Simulation summary

HSE06 hybrid DFT predicts that a pair made of a H interstitial defect and La at the Zr position in zircon-type ZrSiO₄ (charge +1, spin 1/2, about C1 symmetry, nucleus: Si with 4 O at 1.61 to 1.67 Å, 2.99 Å from the atom with the most spin) (remark: this charge is never the stable one; the isotropic part lacks core polarization) has an isotropic ²⁹Si hyperfine parameter A_iso of 14.6 MHz and a ²⁹Si anisotropic HFCC A_aniso (A∥ = A_iso + 2A_aniso) of -0.61 MHz.